DFT results

1. HfO2 in #29, Hf-site Si (Si_Hf), total spin moment of 0 μB in the 0 charge state and 1 μB in the -1 charge state, with a metastable structure in the 0 charge state: HSE06 (remark: from an extrapolated curve; such values missed their lab check) E(q = -1, Req of q = 0) − E(q = -1, Req of q = -1) 1.63 eV, Huang–Rhys factor S for relaxation in charge state -1 from the geometry of charge state 0 56
2. α-Al2O3 in #167, Al-site C (C_Al), overall spin moment 0 μB when the defect charge is +1, 1 μB when it is 0: r²SCAN (remark: such values missed their lab check) E(q = +1, Req of q = 0) − E(q = +1, Req of q = +1) 2.06 eV, Huang–Rhys factor S for relaxation in charge state +1 from the geometry of charge state 0 24, effective phonon frequency ħΩ for charge state +1 in the +1/0 configuration coordinate diagram 82 meV, E(q = 0, Req of q = +1) − E(q = 0, Req of q = 0) 1.84 eV, Huang–Rhys factor S for relaxation in charge state 0 from the geometry of charge state +1 23, effective phonon frequency ħΩ for charge state 0 in the +1/0 configuration coordinate diagram 76 meV
3. 4H-SiC, Mg-C pair (Mg_Si–C_i), k-type Si site, M = 1 μB (q = +1), M = 0 μB (q = 0), metastable structure at q = +1: DD-r2SCAN (remark: such values missed their lab check) E(q = +1, Req of q = 0) − E(q = +1, Req of q = +1) 0.31 eV, Huang–Rhys factor S for relaxation in charge state +1 from the geometry of charge state 0 4.7, effective phonon frequency ħΩ for charge state +1 in the +1/0 configuration coordinate diagram 55 meV, E(q = 0, Req of q = +1) − E(q = 0, Req of q = 0) 0.40 eV, Huang–Rhys factor S for relaxation in charge state 0 from the geometry of charge state +1 5.7, effective phonon frequency ħΩ for charge state 0 in the +1/0 configuration coordinate diagram 63 meV
4. low quartz (SiO2), C-Cu pair (C_O–Cu_i), total spin moment of 1 μB in the -2 charge state and 0 μB in the -3 charge state, with a metastable structure in the -2 charge state: DD-r2SCAN (remark: one charge is never the lowest (negative U); an unsure charge correction; such values missed their lab check) E(q = -2, Req of q = -3) − E(q = -2, Req of q = -2) 1.26 eV, Huang–Rhys factor S for relaxation in charge state -2 from the geometry of charge state -3 23, effective phonon frequency ħΩ for charge state -2 in the -2/-3 configuration coordinate diagram 46 meV, E(q = -3, Req of q = -2) − E(q = -3, Req of q = -3) 1.28 eV, Huang–Rhys factor S for relaxation in charge state -3 from the geometry of charge state -2 22, effective phonon frequency ħΩ for charge state -3 in the -2/-3 configuration coordinate diagram 49 meV
5. rutile (TiO2), Ti-site Re (Re_Ti), overall spin moment 3 μB when the defect charge is 0, 4 μB when it is -1: DD-r2SCAN (remark: the spin is unsure; depends on the cell's size; from an extrapolated curve; such values missed their lab check) E(q = -1, Req of q = 0) − E(q = -1, Req of q = -1) 0.72 eV, Huang–Rhys factor S for relaxation in charge state -1 from the geometry of charge state 0 16
6. wurtzite GaN in #186, P-vacancy pair (P_N–V_Ga), overall spin moment 1 μB when the defect charge is -2, 0 μB when it is -3: HSE06 (remark: the same atoms are lower as another defect; such values missed their lab check) E(q = -2, Req of q = -3) − E(q = -2, Req of q = -2) 0.47 eV, Huang–Rhys factor S for relaxation in charge state -2 from the geometry of charge state -3 12, effective phonon frequency ħΩ for charge state -2 in the -2/-3 configuration coordinate diagram 31 meV, E(q = -3, Req of q = -2) − E(q = -3, Req of q = -3) 0.49 eV, Huang–Rhys factor S for relaxation in charge state -3 from the geometry of charge state -2 13, effective phonon frequency ħΩ for charge state -3 in the -2/-3 configuration coordinate diagram 31 meV
7. zinc-blende GaSb in F-43m, vacancy of Sb, net spin 1 μB at charge 0 and 0 μB at charge -1: DD-r2SCAN (remark: one charge is never the lowest (negative U); the same atoms are lower as another defect; such values missed their lab check) E(q = -1, Req of q = 0) − E(q = -1, Req of q = -1) 0.43 eV
8. hexagonal La2O3, O-site C (C_O), total spin moment of 0 μB in the +4 charge state and 1 μB in the +3 charge state, with a metastable structure in the +4 charge state: HISS (remark: one charge is never the lowest (negative U); such values missed their lab check) E(q = +4, Req of q = +3) − E(q = +4, Req of q = +4) 1.43 eV, Huang–Rhys factor S for relaxation in charge state +4 from the geometry of charge state +3 42, effective phonon frequency ħΩ for charge state +4 in the +4/+3 configuration coordinate diagram 30 meV, E(q = +3, Req of q = +4) − E(q = +3, Req of q = +3) 1.37 eV, Huang–Rhys factor S for relaxation in charge state +3 from the geometry of charge state +4 42, effective phonon frequency ħΩ for charge state +3 in the +4/+3 configuration coordinate diagram 28 meV
9. beta-Si3N4 in P63/m, interstitial H next to interstitial H, net spin 0 μB at charge +2 and 1 μB at charge +1: HSE06 (remark: one charge is never the lowest (negative U); the pair isn't bound at some charges; such values missed their lab check) E(q = +2, Req of q = +1) − E(q = +2, Req of q = +2) 4.30 eV
10. HfZrO4 in Pc, Ta on Hf's site next to interstitial H, net spin 1 μB at charge -1 and 0 μB at charge -2, in a metastable form at charge -1: HISS (remark: a lower electronic state was found; such values missed their lab check) E(q = -1, Req of q = -2) − E(q = -1, Req of q = -1) 1.31 eV, Huang–Rhys factor S for relaxation in charge state -1 from the geometry of charge state -2 55, effective phonon frequency ħΩ for charge state -1 in the -1/-2 configuration coordinate diagram 20 meV, E(q = -2, Req of q = -1) − E(q = -2, Req of q = -2) 1.40 eV, Huang–Rhys factor S for relaxation in charge state -2 from the geometry of charge state -1 47, effective phonon frequency ħΩ for charge state -2 in the -1/-2 configuration coordinate diagram 26 meV
11. antiferrodistortive SrTiO3, Ti-site Mg (Mg_Ti), total spin moment of 0 μB in the 0 charge state and 1 μB in the -1 charge state, with a metastable structure in the -1 charge state: HISS (remark: one charge is never the lowest (negative U); depends on the cell's size; may include a distortion of the host itself; from an extrapolated curve; such values missed their lab check) E(q = 0, Req of q = -1) − E(q = 0, Req of q = 0) 4.06 eV, E(q = -1, Req of q = 0) − E(q = -1, Req of q = -1) 4.77 eV
12. 2H-AlN, Al-site Tc (Tc_Al), overall spin moment 2 μB when the defect charge is +2, 1 μB when it is +1: HISS (remark: such values missed their lab check) E(q = +2, Req of q = +1) − E(q = +2, Req of q = +2) 0.76 eV, Huang–Rhys factor S for relaxation in charge state +2 from the geometry of charge state +1 14, effective phonon frequency ħΩ for charge state +2 in the +2/+1 configuration coordinate diagram 47 meV, E(q = +1, Req of q = +2) − E(q = +1, Req of q = +1) 0.76 eV, Huang–Rhys factor S for relaxation in charge state +1 from the geometry of charge state +2 14, effective phonon frequency ħΩ for charge state +1 in the +2/+1 configuration coordinate diagram 46 meV